{"compound": "Hg2SnSe4", "space_group": "I-4", "method": "r²SCAN+rVV10", "density [g/cm³]": 7.05, "energy above competing phases [meV/atom]": 12, "cohesive energy [eV/atom]": 2.57, "lab value": "density 7.03 g/cm³ (thiogallate (defect chalcopyrite))"}
{"compound": "ordered Hg₀.₈₇₅Cd₀.₁₂₅", "space_group": "I4/mmm, tetragonal", "system": "spin-paired calculation", "method": "r²SCAN", "density [g/cm³]": 11.67, "cohesive energy [eV/atom]": 0.53, "states at Fermi level [per eV per atom]": 0.32}
{"compound": "Al₃LiTi₂", "space_group": "Cmmm, orthorhombic", "method": "r²SCAN", "density [g/cm³]": 3.22, "energy above competing phases [meV/atom]": 44, "cohesive energy [eV/atom]": 3.96, "states at Fermi level [per eV per atom]": 0.41}
{"compound": "AlP₂RbZn", "space_group": "Cccm, orthorhombic", "method": "r²SCAN", "density [g/cm³]": 3.45, "energy above competing phases [meV/atom]": -32, "cohesive energy [eV/atom]": 3.18}
{"compound": "TlSbSe2", "space_group": "Fd-3m", "method": "r²SCAN", "density [g/cm³]": 7.05, "energy above competing phases [meV/atom]": 33, "cohesive energy [eV/atom]": 2.79, "states at Fermi level [per eV per atom]": 0.02}
{"compound": "NZP-type As₃KO₁₂Zr₂", "method": "r²SCAN+rVV10", "density [g/cm³]": 3.62, "energy above competing phases [meV/atom]": -31, "cohesive energy [eV/atom]": 5.44}
{"compound": "NaCa2", "space_group": "P-3m1", "method": "r²SCAN", "density [g/cm³]": 1.35}
{"compound": "BeClI", "space_group": "I4₁/acd, tetragonal", "method": "r²SCAN+rVV10", "density [g/cm³]": 3.53, "energy above competing phases [meV/atom]": 11, "cohesive energy [eV/atom]": 3.39}
{"compound": "Ga₂LiO₆Sb", "space_group": "R3, rhombohedral", "method": "r²SCAN", "density [g/cm³]": 6.00, "energy above competing phases [meV/atom]": 42, "cohesive energy [eV/atom]": 4.62}
{"compound": "Se₄SnTa₂", "space_group": "R-3m, rhombohedral", "method": "r²SCAN+rVV10", "density [g/cm³]": 8.29, "energy above competing phases [meV/atom]": 7, "cohesive energy [eV/atom]": 5.22, "states at Fermi level [per eV per atom]": 0.58}
{"compound": "columbite-type O₆V₂Zn", "method": "r²SCAN", "density [g/cm³]": 4.84, "energy above competing phases [meV/atom]": 10, "cohesive energy [eV/atom]": 5.42, "lab value": "O6V2Zn (C2): density 4350 kg/m³"}
{"compound": "LuPtZn", "space_group": "Pnma", "method": "r²SCAN+rVV10", "density [g/cm³]": 13.21, "energy above competing phases [meV/atom]": -83, "cohesive energy [eV/atom]": 5.17, "states at Fermi level [per eV per atom]": 0.39}
{"compound": "Li2GeSe3", "space_group": "Cmc21", "method": "r²SCAN", "density [g/cm³]": 3.78, "energy above competing phases [meV/atom]": 24, "cohesive energy [eV/atom]": 3.32}
{"compound": "AlGePo", "space_group": "R-3m", "method": "r²SCAN+rVV10", "density [g/cm³]": 5.77, "energy above competing phases [meV/atom]": -13, "cohesive energy [eV/atom]": 3.58}
{"compound": "Mo2Ir6B", "space_group": "P-3m1", "method": "r²SCAN", "density [g/cm³]": 18.11, "energy above competing phases [meV/atom]": 229, "cohesive energy [eV/atom]": 6.82, "states at Fermi level [per eV per atom]": 1.00}
{"compound": "LiTe₄Zr₅", "space_group": "I-4, tetragonal", "method": "r²SCAN+rVV10", "density [g/cm³]": 6.98, "energy above competing phases [meV/atom]": 19, "cohesive energy [eV/atom]": 5.09, "states at Fermi level [per eV per atom]": 0.35}